Simulation summary

crystal; symmetry; functional; γ_surf [J/m^2]
cubic Ga16Ir7Zr6(111); Fm-3m; r2SCAN; 1.6